Computed values

Q: What does DFT (r2SCAN) give for KLaSnF6 (P3, no. 143)?
A: The static dielectric constant is 16.7.

Task: estimate the DFT-PBEsol result for LiCuGa2Se4 (I-4, no. 82) (uniaxial strain ε = +1.5% along [110]) (remark: doubtful).
Answer: static dielectric constant 10.9

Task: estimate the DFT-PBEsol result for Ca4AsTe2Cl (I4/mmm).
Answer: static dielectric constant 18.7

Q: What does DFT-PBEsol give for ordered Cd0.2Zn0.8Te (R3m, no. 160) (remark: doubtful)?
A: The static dielectric constant is 11.5.

Q: What does DFT-PBEsol give for beta-beryllium oxide ((110) plane strained biaxially by +1.5%)?
A: The static dielectric constant is 7.2.
As measured, unstrained BeO (wurtzite, P63mc) has a static permittivity of 6.5 (293 K, at 1 MHz).

Q: What does DFT-PBEsol give for Ca2CdSeO6 (R3, no. 146) (at the lattice parameters of Ca2CdTeO6)?
A: The static dielectric constant is 19.4.

Task: estimate the DFT (r2SCAN) result for Ga2Te5 (I4/m).
Answer: static dielectric constant 21.6

Task: estimate the DFT (r2SCAN) result for Be2Sn2P3As (C2, no. 5) ((001) plane strained biaxially by +1.2%) (remark: doubtful).
Answer: static dielectric constant 12.3

Task: estimate the DFT (r2SCAN) result for Ba2B2S5 (P1, no. 1).
Answer: static dielectric constant 7.4

Task: estimate the DFT (r2SCAN) result for AuBO2 (Cc) (on the lattice of AgBO2) (remark: doubtful).
Answer: static dielectric constant 5.7

Task: estimate the r²SCAN+D3(BJ) result for K5H4F (R-3m, no. 166).
Answer: static dielectric constant 6.4

Q: What does DFT-PBEsol give for lithium hydride (R3m, no. 160) ((0001) plane strained biaxially by -3%)?
A: The static dielectric constant is 11.8.
When unstrained LiH (Fm-3m) is measured, the static permittivity is 13.2 (298 K, lithium-6 isotope).

Task: estimate the DFT-PBEsol result for Tl3NbO4 (Imm2, no. 44) (under an applied pressure of 2 GPa).
Answer: static dielectric constant 17.7

Task: estimate the DFT-PBEsol result for Li4CaSb2 (R-3m, no. 166).
Answer: static dielectric constant 18.8

Q: What does DFT-PBEsol give for Au2HPS4 (P1, no. 1) ((001) plane strained biaxially by +3%)?
A: The static dielectric constant is 7.0.

Q: What does DFT-PBEsol give for magnesium orthovanadate (Cmce, no. 64) ((001) plane strained biaxially by -0.5%)?
A: The static dielectric constant is 9.3.
Measurements on unstrained Mg3V2O8 (orthorhombic, Cmce) find a static permittivity of 9.1 (ceramic, microwave frequency, sintered at 1050 C).

Q: What does DFT-PBEsol give for Sr4Se2BrCl3 (Cm, no. 8)?
A: The static dielectric constant is 8.1.

Q: What does DFT (r2SCAN) give for In2Al2GaP4As (Imm2)?
A: The static dielectric constant is 11.5.

Q: What does DFT (r2SCAN) give for CdInGaSe2Te2 (C2, no. 5) (uniaxial strain ε = -1.2% along [001])?
A: The static dielectric constant is 10.8.

Task: estimate the DFT-PBEsol result for RbMg4P3 (P4/mmm, no. 123).
Answer: static dielectric constant 14.8

Task: estimate the DFT-PBEsol result for MgIn2SeS3 (P1).
Answer: static dielectric constant 9.1

Q: What does DFT-PBEsol give for SnGe2SiO8 (P-4)?
A: The static dielectric constant is 5.7.

Task: estimate the DFT (r2SCAN) result for CsAgSn2O3 (C2, no. 5).
Answer: static dielectric constant 8.9

Q: What does DFT (r2SCAN) give for Sr2AuO2Br (R-3m, no. 166) (at the lattice parameters of Sr2AgO2Br)?
A: The static dielectric constant is 7.9.

Task: estimate the DFT-PBEsol result for Li2RaSiS4 (I-42m).
Answer: static dielectric constant 9.0

Task: estimate the DFT (r2SCAN) result for NaSr2InI6 (R3, no. 146).
Answer: static dielectric constant 8.3

Q: What does DFT (r2SCAN) give for BeHgZnS3 (Imm2, no. 44) ((100) plane strained biaxially by -0.75%)?
A: The static dielectric constant is 14.4.

Q: What does DFT-PBEsol give for LiNaZnS2 (C2/c, no. 15)?
A: The static dielectric constant is 7.1.

Q: What does DFT-PBEsol give for Hf2SnGeO8 (Cmmm, no. 65)?
A: The static dielectric constant is 18.7.

Q: What does DFT (r2SCAN) give for CsLiZnO2 (I-4m2)?
A: The static dielectric constant is 12.9.

Task: estimate the DFT (r2SCAN) result for Rb2TiCl4Br2 (I4/mmm, no. 139).
Answer: static dielectric constant 7.6

Q: What does DFT-PBEsol give for Al3PAs2 (Pmm2, no. 25) (remark: doubtful)?
A: The static dielectric constant is 11.2.